[TPSS] cubic NNb: DOS near E_F (about ±0.2 eV) = 0.473 states/eV per atom, mean carrier speed at the Fermi energy = 8.393 10⁵ m/s
[DFT-r2SCAN] TiHfCSi [R3m], at 6 GPa: DOS near E_F (about ±0.2 eV) = 0.353 states/eV per atom, mean carrier speed at the Fermi energy = 5.424 10⁵ m/s